Calculated properties

AFQMC on cohesion (with the RPA's size correction) gives tetragonal ZnAs$_{2}$ (space group I4$_{1}$22) a cohesive energy from auxiliary-field quantum Monte Carlo of 2.51 eV/atom and a relative correlation contribution to the cohesive energy of 70 %.
AFQMC on cohesion (with the RPA's size correction) predicts that rhombohedral CdCN$_{2}$ (space group R$\bar{3}$m) has a cohesive energy from auxiliary-field quantum Monte Carlo of 4.52 eV/atom and a relative correlation contribution to the cohesive energy of 44 %.
AFQMC on cohesion (with the RPA's size correction) gives NaCaN (space group F-43m) a cohesive energy from auxiliary-field quantum Monte Carlo of 2.98 eV/atom and a relative correlation contribution to the cohesive energy of 58 %.
AFQMC on cohesion (with the RPA's size correction) gives Mg(BH4)2 (space group P42nm) a cohesive energy from auxiliary-field quantum Monte Carlo of 3.17 eV/atom and a relative correlation contribution to the cohesive energy of 22 %.
AFQMC on cohesion (with the RPA's size correction) gives cubic CsSbBr$_{6}$ (space group F$\bar{4}$3m) a cohesive energy from auxiliary-field quantum Monte Carlo of 2.42 eV/atom and a relative correlation contribution to the cohesive energy of 50 %.
AFQMC on cohesion (with the RPA's size correction) predicts that tetragonal LiCaN (space group P4$_{2}$/mmc) has a cohesive energy from auxiliary-field quantum Monte Carlo of 3.48 eV/atom and a relative correlation contribution to the cohesive energy of 49 %.